HSE06 with spin–orbit coupling predicts that holes in Sr3CaSe4 (P4/mmm) has a Seebeck coefficient S at T = 300 K and doping concentration 1e+18 cm⁻³ of 493 μV/K, a Seebeck coefficient S at T = 300 K and doping concentration 1e+19 cm⁻³ of 298 μV/K, a Seebeck coefficient S at T = 300 K and doping concentration 1e+20 cm⁻³ of 124 μV/K and a Seebeck coefficient S at T = 300 K and doping concentration 1e+21 cm⁻³ of 33 μV/K.
r2SCAN with spin–orbit coupling gives p-type conduction in Ca6Sn2NF (Fm-3m) (remark: The undoped crystal's own electrons and holes change the coefficient by 10 μV/K or more up to 10¹⁸ per cm³ at 600 K and up to 10¹⁹ at 900 K, and the second set's often at heavier doping and lower temperature too. Those values hang on the gap, and on giving electrons and holes the same relaxation time. r2SCAN usually makes a gap too narrow. HSE06 gives these bands a gap of 0.51 eV) a Seebeck coefficient S at T = 300 K and doping concentration 1e+18 cm⁻³ of 314 μV/K, a Seebeck coefficient S at T = 300 K and doping concentration 1e+19 cm⁻³ of 144 μV/K and a Seebeck coefficient S at T = 300 K and doping concentration 1e+20 cm⁻³ of 57 μV/K.
hybrid DFT (HSE06) predicts that electrons in TmBi2O4Br (P4/mmm) has a Seebeck coefficient S at T = 300 K and doping concentration 1e+18 cm⁻³ of -326 μV/K, a Seebeck coefficient S at T = 300 K and doping concentration 1e+19 cm⁻³ of -146 μV/K and a Seebeck coefficient S at T = 300 K and doping concentration 1e+20 cm⁻³ of -40 μV/K.
HSE06 with spin–orbit coupling predicts that p-type conduction in calcium tantalum oxide Ca3Ta2O8 (C2/c) has a Seebeck coefficient S at T = 300 K and doping concentration 1e+18 cm⁻³ of 730 μV/K, a Seebeck coefficient S at T = 300 K and doping concentration 1e+19 cm⁻³ of 531 μV/K, a Seebeck coefficient S at T = 300 K and doping concentration 1e+20 cm⁻³ of 332 μV/K and a Seebeck coefficient S at T = 300 K and doping concentration 1e+21 cm⁻³ of 127 μV/K.
r2SCAN with spin–orbit coupling predicts that p-type conduction in BaGeSi3O9 (P-6c2) has a Seebeck coefficient S at T = 300 K and doping concentration 1e+18 cm⁻³ of 696 μV/K, a Seebeck coefficient S at T = 300 K and doping concentration 1e+19 cm⁻³ of 497 μV/K, a Seebeck coefficient S at T = 300 K and doping concentration 1e+20 cm⁻³ of 299 μV/K and a Seebeck coefficient S at T = 300 K and doping concentration 1e+21 cm⁻³ of 107 μV/K.
HSE06 with spin–orbit coupling predicts that n-type conduction in GeS2 (P42/nmc) has a Seebeck coefficient S at T = 300 K and doping concentration 1e+18 cm⁻³ of -315 μV/K, a Seebeck coefficient S at T = 300 K and doping concentration 1e+19 cm⁻³ of -138 μV/K and a Seebeck coefficient S at T = 300 K and doping concentration 1e+20 cm⁻³ of -47 μV/K.
r2SCAN with spin–orbit coupling gives electrons in CaMgO2 (Pnma) a Seebeck coefficient S at T = 300 K and doping concentration 1e+18 cm⁻³ of -390 μV/K, a Seebeck coefficient S at T = 300 K and doping concentration 1e+19 cm⁻³ of -201 μV/K, a Seebeck coefficient S at T = 300 K and doping concentration 1e+20 cm⁻³ of -66 μV/K and a Seebeck coefficient S at T = 300 K and doping concentration 1e+21 cm⁻³ of -28 μV/K.
HSE06 with spin–orbit coupling predicts that electrons in ZnTa2O6 (Pbcn) has a Seebeck coefficient S at T = 300 K and doping concentration 1e+18 cm⁻³ of -613 μV/K, a Seebeck coefficient S at T = 300 K and doping concentration 1e+19 cm⁻³ of -414 μV/K, a Seebeck coefficient S at T = 300 K and doping concentration 1e+20 cm⁻³ of -218 μV/K and a Seebeck coefficient S at T = 300 K and doping concentration 1e+21 cm⁻³ of -66 μV/K.
r2SCAN with spin–orbit coupling gives n-type conduction in thallium bismuth sulfide TlBiS2 (R-3m) (remark: The undoped crystal's own electrons and holes change the coefficient by 10 μV/K or more up to 10¹⁹ per cm³ at 600 K and up to 10¹⁹ at 900 K, and the second set's often at heavier doping and lower temperature too. Those values hang on the gap, and on giving electrons and holes the same relaxation time. r2SCAN usually makes a gap too narrow. HSE06 gives these bands a gap of 0.27 eV) a Seebeck coefficient S at T = 300 K and doping concentration 1e+18 cm⁻³ of -210 μV/K, a Seebeck coefficient S at T = 300 K and doping concentration 1e+19 cm⁻³ of -105 μV/K and a Seebeck coefficient S at T = 300 K and doping concentration 1e+20 cm⁻³ of -67 μV/K.
r2SCAN with spin–orbit coupling predicts that electrons in HgO (P3221) has a Seebeck coefficient S at T = 300 K and doping concentration 1e+18 cm⁻³ of -588 μV/K, a Seebeck coefficient S at T = 300 K and doping concentration 1e+19 cm⁻³ of -390 μV/K, a Seebeck coefficient S at T = 300 K and doping concentration 1e+20 cm⁻³ of -192 μV/K and a Seebeck coefficient S at T = 300 K and doping concentration 1e+21 cm⁻³ of -35 μV/K.
r2SCAN with spin–orbit coupling predicts that n-type conduction in titanium sulfide TiS2 (R-3m) (remark: The undoped crystal's own electrons and holes change the coefficient by 10 μV/K or more up to 10¹⁹ per cm³ at 300 K, up to 10²⁰ at 600 K and up to 10²⁰ at 900 K, and the second set's often at heavier doping and lower temperature too. Those values, of which some even have their sign reversed, hang on the gap, and on giving electrons and holes the same relaxation time. r2SCAN usually makes a gap too narrow. HSE06 gives these bands a gap of 0.61 eV) has a Seebeck coefficient S at T = 300 K and doping concentration 1e+18 cm⁻³ of 40 μV/K, a Seebeck coefficient S at T = 300 K and doping concentration 1e+19 cm⁻³ of -320 μV/K, a Seebeck coefficient S at T = 300 K and doping concentration 1e+20 cm⁻³ of -211 μV/K and a Seebeck coefficient S at T = 300 K and doping concentration 1e+21 cm⁻³ of -75 μV/K.
r2SCAN with spin–orbit coupling predicts that p-type conduction in Ag6SbAsS6 (R3) has a Seebeck coefficient S at T = 300 K and doping concentration 1e+18 cm⁻³ of 428 μV/K, a Seebeck coefficient S at T = 300 K and doping concentration 1e+19 cm⁻³ of 235 μV/K, a Seebeck coefficient S at T = 300 K and doping concentration 1e+20 cm⁻³ of 81 μV/K and a Seebeck coefficient S at T = 300 K and doping concentration 1e+21 cm⁻³ of 20 μV/K.
HSE06 with spin–orbit coupling predicts that p-type conduction in potassium silver arsenide K3Ag3As2 (R-3m) has a Seebeck coefficient S at T = 300 K and doping concentration 1e+18 cm⁻³ of 455 μV/K, a Seebeck coefficient S at T = 300 K and doping concentration 1e+19 cm⁻³ of 264 μV/K, a Seebeck coefficient S at T = 300 K and doping concentration 1e+20 cm⁻³ of 124 μV/K and a Seebeck coefficient S at T = 300 K and doping concentration 1e+21 cm⁻³ of 83 μV/K.
HSE06 with spin–orbit coupling predicts that p-type conduction in rock salt BaTe (Fm-3m) has a Seebeck coefficient S at T = 300 K and doping concentration 1e+18 cm⁻³ of 475 μV/K, a Seebeck coefficient S at T = 300 K and doping concentration 1e+19 cm⁻³ of 280 μV/K, a Seebeck coefficient S at T = 300 K and doping concentration 1e+20 cm⁻³ of 113 μV/K and a Seebeck coefficient S at T = 300 K and doping concentration 1e+21 cm⁻³ of 40 μV/K.
HSE06 with spin–orbit coupling predicts that holes in BeCdSn2P4 (I-4) has a Seebeck coefficient S at T = 300 K and doping concentration 1e+18 cm⁻³ of 452 μV/K, a Seebeck coefficient S at T = 300 K and doping concentration 1e+19 cm⁻³ of 266 μV/K, a Seebeck coefficient S at T = 300 K and doping concentration 1e+20 cm⁻³ of 119 μV/K and a Seebeck coefficient S at T = 300 K and doping concentration 1e+21 cm⁻³ of 46 μV/K.
HSE06 with spin–orbit coupling predicts that electrons in Be2(BO3)(OH)·H2O (P1) has a Seebeck coefficient S at T = 300 K and doping concentration 1e+18 cm⁻³ of -414 μV/K, a Seebeck coefficient S at T = 300 K and doping concentration 1e+19 cm⁻³ of -223 μV/K and a Seebeck coefficient S at T = 300 K and doping concentration 1e+20 cm⁻³ of -74 μV/K.
r2SCAN with spin–orbit coupling predicts that electrons in HgAsP (P3m1) (remark: The undoped crystal's own electrons and holes change the coefficient by 10 μV/K or more up to 10¹⁸ per cm³ at 600 K and up to 10¹⁹ at 900 K, and the second set's often at heavier doping and lower temperature too. Those values hang on the gap, and on giving electrons and holes the same relaxation time. r2SCAN usually makes a gap too narrow. HSE06 gives these bands a gap of 0.61 eV) has a Seebeck coefficient S at T = 300 K and doping concentration 1e+18 cm⁻³ of -424 μV/K, a Seebeck coefficient S at T = 300 K and doping concentration 1e+19 cm⁻³ of -233 μV/K, a Seebeck coefficient S at T = 300 K and doping concentration 1e+20 cm⁻³ of -94 μV/K and a Seebeck coefficient S at T = 300 K and doping concentration 1e+21 cm⁻³ of -36 μV/K.
r2SCAN with spin–orbit coupling predicts that n-type conduction in USb2O6 (C2/m) (remark: The undoped crystal's own electrons and holes change the coefficient by 10 μV/K or more up to 10¹⁹ per cm³ at 900 K, and the second set's often at heavier doping and lower temperature too. Those values, of which some even have their sign reversed, hang on the gap, and on giving electrons and holes the same relaxation time. r2SCAN usually makes a gap too narrow. HSE06 gives these bands a gap of 2.43 eV; The electrons are so heavy that they may hop rather than move in bands, which the calculation assumes) has a Seebeck coefficient S at T = 300 K and doping concentration 1e+18 cm⁻³ of -804 μV/K, a Seebeck coefficient S at T = 300 K and doping concentration 1e+19 cm⁻³ of -605 μV/K, a Seebeck coefficient S at T = 300 K and doping concentration 1e+20 cm⁻³ of -406 μV/K and a Seebeck coefficient S at T = 300 K and doping concentration 1e+21 cm⁻³ of -203 μV/K.
HSE06 with spin–orbit coupling predicts that n-type conduction in TiFe intermetallic (Pm-3m) has a Seebeck coefficient S at T = 300 K and doping concentration 1e+18 cm⁻³ of 2 μV/K, a Seebeck coefficient S at T = 300 K and doping concentration 1e+19 cm⁻³ of 2 μV/K, a Seebeck coefficient S at T = 300 K and doping concentration 1e+20 cm⁻³ of 2 μV/K and a Seebeck coefficient S at T = 300 K and doping concentration 1e+21 cm⁻³ of 2 μV/K.
HSE06 with spin–orbit coupling gives electrons in C7H7LaN2O8 (P-1) (remark: The electrons are so heavy that they may hop rather than move in bands, which the calculation assumes) a Seebeck coefficient S at T = 300 K and doping concentration 1e+18 cm⁻³ of -691 μV/K, a Seebeck coefficient S at T = 300 K and doping concentration 1e+19 cm⁻³ of -493 μV/K, a Seebeck coefficient S at T = 300 K and doping concentration 1e+20 cm⁻³ of -294 μV/K and a Seebeck coefficient S at T = 300 K and doping concentration 1e+21 cm⁻³ of -90 μV/K.
r2SCAN with spin–orbit coupling gives p-type conduction in Bi4Te3Se3 (R3m) (remark: The undoped crystal's own electrons and holes change the coefficient by 10 μV/K or more up to 10¹⁹ per cm³ at 300 K, up to 10²⁰ at 600 K and up to 10²⁰ at 900 K, and the second set's often at heavier doping and lower temperature too. Those values, of which some even have their sign reversed, hang on the gap, and on giving electrons and holes the same relaxation time. r2SCAN usually makes a gap too narrow. HSE06 gives these bands a gap of 0.17 eV) a Seebeck coefficient S at T = 300 K and doping concentration 1e+18 cm⁻³ of 176 μV/K, a Seebeck coefficient S at T = 300 K and doping concentration 1e+19 cm⁻³ of 293 μV/K, a Seebeck coefficient S at T = 300 K and doping concentration 1e+20 cm⁻³ of 132 μV/K and a Seebeck coefficient S at T = 300 K and doping concentration 1e+21 cm⁻³ of 23 μV/K.
HSE06 with spin–orbit coupling predicts that p-type conduction in magnesium gallium rhodium oxide MgGaRhO4 (Imma) has a Seebeck coefficient S at T = 300 K and doping concentration 1e+18 cm⁻³ of 572 μV/K, a Seebeck coefficient S at T = 300 K and doping concentration 1e+19 cm⁻³ of 375 μV/K, a Seebeck coefficient S at T = 300 K and doping concentration 1e+20 cm⁻³ of 186 μV/K and a Seebeck coefficient S at T = 300 K and doping concentration 1e+21 cm⁻³ of 56 μV/K.
HSE06 with spin–orbit coupling gives n-type conduction in Sr2(NO3)(OH)3 (P-62m) a Seebeck coefficient S at T = 300 K and doping concentration 1e+18 cm⁻³ of -610 μV/K, a Seebeck coefficient S at T = 300 K and doping concentration 1e+19 cm⁻³ of -413 μV/K, a Seebeck coefficient S at T = 300 K and doping concentration 1e+20 cm⁻³ of -222 μV/K and a Seebeck coefficient S at T = 300 K and doping concentration 1e+21 cm⁻³ of -75 μV/K.
HSE06 with spin–orbit coupling gives p-type conduction in Ag6CrSiO8 (I41/amd) a Seebeck coefficient S at T = 300 K and doping concentration 1e+18 cm⁻³ of 526 μV/K, a Seebeck coefficient S at T = 300 K and doping concentration 1e+19 cm⁻³ of 329 μV/K, a Seebeck coefficient S at T = 300 K and doping concentration 1e+20 cm⁻³ of 149 μV/K and a Seebeck coefficient S at T = 300 K and doping concentration 1e+21 cm⁻³ of 37 μV/K.
r2SCAN with spin–orbit coupling gives n-type conduction in SiO2 (R-3) a Seebeck coefficient S at T = 300 K and doping concentration 1e+18 cm⁻³ of -430 μV/K, a Seebeck coefficient S at T = 300 K and doping concentration 1e+19 cm⁻³ of -238 μV/K and a Seebeck coefficient S at T = 300 K and doping concentration 1e+20 cm⁻³ of -84 μV/K.
r2SCAN with spin–orbit coupling gives p-type conduction in CsTa(PO4)2 (C2/m) (remark: The holes are so heavy that they may hop rather than move in bands, which the calculation assumes) a Seebeck coefficient S at T = 300 K and doping concentration 1e+18 cm⁻³ of 717 μV/K, a Seebeck coefficient S at T = 300 K and doping concentration 1e+19 cm⁻³ of 519 μV/K, a Seebeck coefficient S at T = 300 K and doping concentration 1e+20 cm⁻³ of 321 μV/K and a Seebeck coefficient S at T = 300 K and doping concentration 1e+21 cm⁻³ of 124 μV/K.
HSE06 with spin–orbit coupling predicts that p-type conduction in strontium yttrium oxide SrY2O4 (Pnma) has a Seebeck coefficient S at T = 300 K and doping concentration 1e+18 cm⁻³ of 637 μV/K, a Seebeck coefficient S at T = 300 K and doping concentration 1e+19 cm⁻³ of 439 μV/K, a Seebeck coefficient S at T = 300 K and doping concentration 1e+20 cm⁻³ of 250 μV/K and a Seebeck coefficient S at T = 300 K and doping concentration 1e+21 cm⁻³ of 101 μV/K.
HSE06 with spin–orbit coupling gives p-type conduction in IrPTe (Pbca) a Seebeck coefficient S at T = 300 K and doping concentration 1e+18 cm⁻³ of 577 μV/K, a Seebeck coefficient S at T = 300 K and doping concentration 1e+19 cm⁻³ of 380 μV/K, a Seebeck coefficient S at T = 300 K and doping concentration 1e+20 cm⁻³ of 191 μV/K and a Seebeck coefficient S at T = 300 K and doping concentration 1e+21 cm⁻³ of 51 μV/K.
HSE06 with spin–orbit coupling gives n-type conduction in WMo2Se4S2 (P3m1) a Seebeck coefficient S at T = 300 K and doping concentration 1e+18 cm⁻³ of -444 μV/K, a Seebeck coefficient S at T = 300 K and doping concentration 1e+19 cm⁻³ of -249 μV/K, a Seebeck coefficient S at T = 300 K and doping concentration 1e+20 cm⁻³ of -72 μV/K and a Seebeck coefficient S at T = 300 K and doping concentration 1e+21 cm⁻³ of -38 μV/K.
HSE06 with spin–orbit coupling predicts that n-type conduction in potassium sodium beryllium oxide K2Na4Be2O5 (P42/mnm) has a Seebeck coefficient S at T = 300 K and doping concentration 1e+18 cm⁻³ of -390 μV/K, a Seebeck coefficient S at T = 300 K and doping concentration 1e+19 cm⁻³ of -200 μV/K and a Seebeck coefficient S at T = 300 K and doping concentration 1e+20 cm⁻³ of -62 μV/K.
HSE06 with spin–orbit coupling gives n-type conduction in barium calcium aluminum oxide BaCaAl4O8 (Imm2) a Seebeck coefficient S at T = 300 K and doping concentration 1e+18 cm⁻³ of -378 μV/K, a Seebeck coefficient S at T = 300 K and doping concentration 1e+19 cm⁻³ of -190 μV/K and a Seebeck coefficient S at T = 300 K and doping concentration 1e+20 cm⁻³ of -58 μV/K.
HSE06 with spin–orbit coupling gives p-type conduction in cadmium zinc sulfide CdZnS2 (Pna21) a Seebeck coefficient S at T = 300 K and doping concentration 1e+18 cm⁻³ of 552 μV/K, a Seebeck coefficient S at T = 300 K and doping concentration 1e+19 cm⁻³ of 357 μV/K, a Seebeck coefficient S at T = 300 K and doping concentration 1e+20 cm⁻³ of 179 μV/K and a Seebeck coefficient S at T = 300 K and doping concentration 1e+21 cm⁻³ of 67 μV/K.